With PBEsol (partly with r2SCAN force constants) + T-matrix and Boltzmann transport, we obtain for the point defect B_Al in AlSb (aluminum antimonide) (neutral, 1e20 defects/cm³) (remark: the same calculation in r2SCAN missed its lab check) a thermal conductivity (lattice part, 200 K) of 40.9 W/m·K, a thermal conductivity (lattice part, 400 K) of 20.8 W/m·K and a thermal conductivity (lattice part, 600 K) of 13.7 W/m·K.

Calculations on the point defect P_O in ZnO (zinc oxide) (neutral, 1 unpaired electron, 1e20 defects/cm³, averaged over directions) with HSE06 (partly with r2SCAN force constants) + T-matrix and Boltzmann transport (remark: the same calculation in r2SCAN missed its lab check; leaves out scattering by the defect's spin or reorientation; the change in the bonds probably reaches beyond the atoms calculated) yield a thermal conductivity (lattice part, 200 K) of 41.3 W/m·K, a thermal conductivity (lattice part, 400 K) of 22.7 W/m·K and a thermal conductivity (lattice part, 600 K) of 15.6 W/m·K.

With r2SCAN + T-matrix and Boltzmann transport, we obtain for the point defect Te_C in diamond (C) (charge -1, 1 unpaired electron, Te relaxed off the site, no free-carrier scattering, 1e20 defects/cm³) (remark: this method missed its lab check on dopants that give free carriers; leaves out scattering by the defect's spin or reorientation) a thermal conductivity (lattice part, 200 K) of 512 W/m·K, a thermal conductivity (lattice part, 400 K) of 297 W/m·K and a thermal conductivity (lattice part, 600 K) of 282 W/m·K.

With r2SCAN + T-matrix and Boltzmann transport, we obtain for the point defect Nb_Ga in GaAs (gallium arsenide) (neutral, 2 unpaired electrons, 1e20 defects/cm³) (remark: this method missed its lab check; leaves out scattering by the defect's spin or reorientation) a thermal conductivity (lattice part, 200 K) of 45.4 W/m·K, a thermal conductivity (lattice part, 400 K) of 24.0 W/m·K and a thermal conductivity (lattice part, 600 K) of 16.0 W/m·K.

Calculations on H on N's site in wurtzite AlN (P63mc) (charge -1, 1 unpaired electron, H relaxed off the site, like an interstitial beside a vacancy, no free-carrier scattering, 1e20 defects/cm³, averaged over directions) with PBEsol (partly with r2SCAN force constants) + T-matrix and Boltzmann transport (remark: the same calculation in r2SCAN missed its lab check on dopants that give free carriers; the defect's scattering is probably a little low; leaves out scattering by the defect's spin or reorientation; the change in the bonds probably reaches beyond the atoms calculated; from a small supercell, whose images affect the defect strongly) yield a thermal conductivity (lattice part, 200 K) of 139 W/m·K, a thermal conductivity (lattice part, 400 K) of 84.3 W/m·K and a thermal conductivity (lattice part, 600 K) of 63.3 W/m·K.

Calculations on the point defect Sb_B in c-BP (neutral, 1e20 defects/cm³) with r2SCAN + T-matrix and Boltzmann transport (remark: this method missed its lab check; rough, as its electronic state depends on the k-points) yield a thermal conductivity (lattice part, 200 K) of 165 W/m·K, a thermal conductivity (lattice part, 400 K) of 105 W/m·K and a thermal conductivity (lattice part, 600 K) of 82.0 W/m·K.

With HSE06 (partly with r2SCAN force constants) + T-matrix and Boltzmann transport, we obtain for the point defect B_Mg in MgO (magnesium oxide) (charge +1, B relaxed off the site, no free-carrier scattering, 1e20 defects/cm³) (remark: the same calculation in r2SCAN missed its lab check on dopants that give free carriers; the defect's scattering is probably a little low) a thermal conductivity (lattice part, 200 K) of 61.7 W/m·K, a thermal conductivity (lattice part, 400 K) of 31.4 W/m·K and a thermal conductivity (lattice part, 600 K) of 21.0 W/m·K.

With HSE06 (partly with r2SCAN force constants) + T-matrix and Boltzmann transport, we obtain for the point defect Sc_In in InP (indium phosphide) (neutral, 1e20 defects/cm³) (remark: the same calculation in r2SCAN missed its lab check) a thermal conductivity (lattice part, 200 K) of 41.2 W/m·K, a thermal conductivity (lattice part, 400 K) of 24.2 W/m·K and a thermal conductivity (lattice part, 600 K) of 17.1 W/m·K.

With PBEsol (partly with r2SCAN force constants) + T-matrix and Boltzmann transport, we obtain for interstitial Cr in diamond cubic Si (Fd-3m) (charge +1, 5 unpaired electrons, no free-carrier scattering, 1e20 defects/cm³) (remark: the same calculation in r2SCAN missed its lab check on dopants that give free carriers; leaves out scattering by the defect's spin or reorientation) a thermal conductivity (lattice part, 200 K) of 114 W/m·K, a thermal conductivity (lattice part, 400 K) of 57.2 W/m·K and a thermal conductivity (lattice part, 600 K) of 39.0 W/m·K.

With PBEsol (partly with r2SCAN force constants) + T-matrix and Boltzmann transport, we obtain for interstitial H in zinc-blende AlP (F-43m) (charge +1, no free-carrier scattering, 1e20 defects/cm³) (remark: the same calculation in r2SCAN missed its lab check on dopants that give free carriers; the defect's scattering is probably a little low; rough, as an atom is too loosely held to be harmonic; rough, as it relaxed to another structure than r2SCAN's; that move may be an artifact of one k-point) a thermal conductivity (lattice part, 200 K) of 48.2 W/m·K, a thermal conductivity (lattice part, 400 K) of 28.1 W/m·K and a thermal conductivity (lattice part, 600 K) of 20.0 W/m·K.

Calculations on the point defect S_O in m-HfO₂ (threefold O site, neutral, S relaxed off the site, 1e20 defects/cm³, averaged over directions) with r2SCAN + T-matrix and Boltzmann transport (remark: this method missed its lab check; the host's anharmonic force constants fit less well than usual) yield a thermal conductivity (lattice part, 200 K) of 16.5 W/m·K, a thermal conductivity (lattice part, 400 K) of 8.43 W/m·K and a thermal conductivity (lattice part, 600 K) of 5.86 W/m·K.

Calculations on Cd on Ga's site in wurtzite GaN (P63mc) (charge -1, no free-carrier scattering, 1e20 defects/cm³, averaged over directions) with HSE06 (partly with r2SCAN force constants) + T-matrix and Boltzmann transport (remark: the same calculation in r2SCAN missed its lab check on dopants that give free carriers; the defect's scattering is probably a little low) yield a thermal conductivity (lattice part, 200 K) of 186 W/m·K, a thermal conductivity (lattice part, 400 K) of 97.4 W/m·K and a thermal conductivity (lattice part, 600 K) of 68.8 W/m·K.

With PBEsol (partly with r2SCAN force constants) + T-matrix and Boltzmann transport, we obtain for the point defect Bi_Si in 3C-CSi (charge +1, no free-carrier scattering, 1e20 defects/cm³) (remark: the same calculation in r2SCAN missed its lab check on dopants that give free carriers; the defect's scattering is probably a little low; from a small supercell, whose images affect the defect strongly) a thermal conductivity (lattice part, 200 K) of 190 W/m·K, a thermal conductivity (lattice part, 400 K) of 135 W/m·K and a thermal conductivity (lattice part, 600 K) of 102 W/m·K.

With r2SCAN + T-matrix and Boltzmann transport, we obtain for the point defect C_Al in AlAs (aluminum arsenide) (neutral, 1 unpaired electron, 1e20 defects/cm³) (remark: this method missed its lab check; leaves out scattering by the defect's spin or reorientation; the change in the bonds probably reaches beyond the atoms calculated) a thermal conductivity (lattice part, 200 K) of 72.7 W/m·K, a thermal conductivity (lattice part, 400 K) of 41.4 W/m·K and a thermal conductivity (lattice part, 600 K) of 28.7 W/m·K.

Calculations on Sn on Ga's site in alpha-Ga2O3 (R-3c) (charge +1, no free-carrier scattering, 1e20 defects/cm³, averaged over directions) with r2SCAN + T-matrix and Boltzmann transport (remark: this method missed its lab check on dopants that give free carriers; the defect's scattering is probably a little low) yield a thermal conductivity (lattice part, 200 K) of 26.4 W/m·K, a thermal conductivity (lattice part, 400 K) of 11.4 W/m·K and a thermal conductivity (lattice part, 600 K) of 7.40 W/m·K.

Calculations on a vacancy on the O sublattice of c-In₂O₃ (neutral, 1e20 defects/cm³) with HSE06 (partly with r2SCAN force constants) + T-matrix and Boltzmann transport (remark: the same calculation in r2SCAN missed its lab check; a lower structure may have been missed; this charge state may not be the stable one) yield a thermal conductivity (lattice part, 200 K) of 14.4 W/m·K, a thermal conductivity (lattice part, 400 K) of 7.42 W/m·K and a thermal conductivity (lattice part, 600 K) of 5.32 W/m·K.